Calculated properties

HSE06 hybrid DFT run on Si6Ge5Sn in P-4m2, no. 115, As substituting for Ge (site 3 of 3), 1/20 substitution finished: substitution energy = 0.5 eV